Computed values

Formula; Case; Method; Remark; Initial-state In 1s core-level binding energy shift relative to the In average in the defect-free film [eV]; Initial-state In 1s core-level binding energy shift relative to the same atom in the defect-free structure [eV]
amorphous indium gallium zinc oxide with an atomic ratio of In:Ga:Zn = 4:1:1; "In atom (bonded to 5 O; 2.14 Å from the defect) at an O vacancy holding one H (charge -1; as H on metal; the missing O was bonded to 2 In and 1 Ga; nearest metals In at 1.7 Å, In at 1.8 Å, In at 2.1 Å, In at 3.0 Å and In at 3.6 Å)"; DFT-r2SCAN; "not checked against measurements; a learned potential made the glass; it may ionize in a larger cell; metals trap two of the electrons, and in HSE06 such forms are almost never as stable as charge +1; without the cell's charged background, about 0.2 eV higher per unit of positive charge; with the core hole its sign may differ"; 0.38; 0.08
amorphous indium gallium zinc oxide with an atomic ratio of In:Ga:Zn = 1:2:1; "In atom (bonded to 5 O; 3.73 Å from the defect) at an O vacancy (charge 0; the missing O was bonded to 1 Ga and 3 Zn; nearest metals Zn at 1.5 Å, Zn at 1.6 Å, Zn at 1.6 Å, Ga at 2.7 Å and In at 3.5 Å)"; DFT-r2SCAN; "not checked against measurements; a learned potential made the glass; with the core hole its sign may differ"; -0.03; 0.17
InGaZnO4 in the amorphous phase; "In atom (with a share of the trapped electrons; neighbours O at 2.08, 2.18, 2.21 and 2.27 Å; nearest metal Zn at 3.02 Å; 1.75 Å from the defect) at an O vacancy (charge 0; the missing O was bonded to 3 In; nearest metals In at 1.7 Å, In at 1.8 Å, In at 2.1 Å, Zn at 3.1 Å and In at 3.2 Å)"; DFT-r2SCAN; "not checked against measurements; a learned potential made the glass; with the core hole its sign may differ"; 0.22; 0.37
In-Zn-O in the amorphous phase (In:Zn at. ratio 1:1); "In atom (bonded to 5 O and 1 H; to 6 O without the defect; 2.02 Å from the defect) at an O vacancy holding two H (charge 0; as two H on metals; the missing O was bonded to 3 In and 1 Zn; nearest metals Zn at 1.9 Å, In at 2.1 Å, In at 2.2 Å, In at 2.7 Å and Zn at 3.2 Å)"; DFT-r2SCAN; "not checked against measurements; a learned potential made the glass; with the core hole its sign may differ"; 0.16; 0.12
amorphous indium gallium zinc oxide with an atomic ratio of In:Ga:Zn = 2:1:1; "In atom (neighbours O at 2.06, 2.08, 2.11 and 2.32 Å; H at 1.85 Å; nearest metal Ga at 3.14 Å; 1.84 Å from the defect) at an O vacancy holding one H (charge -1; as H on metal; the missing O was bonded to 4 In; nearest metals In at 1.9 Å, In at 2.4 Å, In at 2.7 Å, In at 2.9 Å and In at 3.5 Å)"; DFT-r2SCAN; "not checked against measurements; a learned potential made the glass; it may ionize in a larger cell; metals trap two of the electrons, and in HSE06 such forms are almost never as stable as charge +1; without the cell's charged background, about 0.2 eV higher per unit of positive charge; with the core hole its sign may differ"; 0.30; 0.44
In-Ga-O in the amorphous phase (In:Ga at. ratio 3:1); "In atom (bonded to 5 O; 3.75 Å from the defect) at an O vacancy holding one H (charge -1; as H on metal; the missing O was bonded to 3 In and 1 Ga; nearest metals In at 2.0 Å, Ga at 2.1 Å, In at 2.5 Å, In at 3.3 Å and In at 3.6 Å)"; DFT-r2SCAN; "not checked against measurements; a learned potential made the glass; it may ionize in a larger cell; metals trap two of the electrons, and in HSE06 such forms are almost never as stable as charge +1; includes a lasting rearrangement of the glass; without the cell's charged background, about 0.2 eV higher per unit of positive charge; with the core hole its sign may differ"; -0.41; -0.33
amorphous indium gallium zinc oxide with an atomic ratio of In:Ga:Zn = 4:2:3; "In atom (with a share of the trapped electrons; neighbours O at 2.10, 2.11 and 2.16 Å; nearest metal Zn at 2.65 Å; 2.86 Å from the defect) at interstitial H (charge -1; as a hydroxyl; nearest metals In at 2.6 Å, In at 2.8 Å, Zn at 2.8 Å, In at 2.9 Å and Zn at 3.0 Å)"; DFT-r2SCAN; "not checked against measurements; a learned potential made the glass; it may ionize in a larger cell; metals trap two of the electrons, and in HSE06 such forms are almost never as stable as charge +1; without the cell's charged background, about 0.2 eV higher per unit of positive charge; with the core hole its sign may differ"; -0.23; -0.01
amorphous indium gallium zinc oxide with an atomic ratio of In:Ga:Zn = 2:3:1; "In atom (with a share of the trapped electrons; neighbours O at 2.14, 2.18, 2.26 and 2.56 Å; nearest metal Ga at 2.63 Å; 1.39 Å from the defect) at an O vacancy (charge 0; the missing O was bonded to 1 In and 2 Ga; nearest metals In at 1.4 Å, Ga at 2.0 Å, Ga at 2.5 Å, Zn at 3.5 Å and Ga at 3.5 Å)"; DFT-r2SCAN; "not checked against measurements; a learned potential made the glass; with the core hole its sign may differ"; 0.14; 0.10